DFT results

Calculations on a Fe-for-Ir substitution in pyrite-type IrO2 (1 in 8) with DFT (PBEsol) yield a substitution energy of -1.2 eV.

With DFT (r2SCAN), we obtain for a S-for-N substitution in cubic AlN (F-43m) (1 in 27) (remark: doubtful: it includes the strain energy of another functional's geometry) a substitution energy of 3.9 eV.

With SevenNet-l3i5 (machine-learned potential), we obtain for Ta substituting for Ti (site 3 of 4) in TiSiC2 (P3m1) (1 in 12) a substitution energy of 0.3 eV.

Calculations on Bi substituting for Si (site 1 of 2) in HfZrSi2O8 (I-4m2) (1 in 6) with MACE-MPA-0 (machine-learned potential) yield a substitution energy of 8.6 eV.